First-principles data

Sc3Cu in Immm, (010) surface, 4.8 Å film | r²SCAN+D3(BJ) | E$_{vac}$ − E$_F$: 3.45 eV
AuCuSi2 in P2/m, neutral Si-on-Cu antisite, 32-atom cell, from the pure elements | vdW-DF2 (remark: doubtful: it includes the strain energy of another functional's geometry) | ΔE$_f$: 2.15 eV
Rb$_3$K$_2$CuAsP in R3m | r²SCAN | Debye temperature (elastic): 176.3 K
Fe$_7$InN$_2$ in Fm$\bar{3}$m, substitutional Si impurity at the In site (SiIn), 1 in every 4 substituted | HSE06 | max. atomic spin moment m$_s$: 3.179 Bohr magnetons